Calculated properties

r²SCAN on r²SCAN+rVV10 geometries predicts that one H2O molecule in amorphous SiO2 of low density (at one cell's lowest site, centred 3.02 Å from the nearest atom of the undisturbed glass, closest contact H to O 2.21 Å) (remark: not checked against measurements; the glass is a bond-switching model) has a solution energy (from the free gas, negative if bound) of -0.34 eV.

optB86b-vdW on r²SCAN geometries gives Co<sub>N</sub> in dititanium nitride in P4<sub>2</sub>/mnm (remark: not checked against measurements) a solution energy (against bulk Co and N2) of 6.10 eV.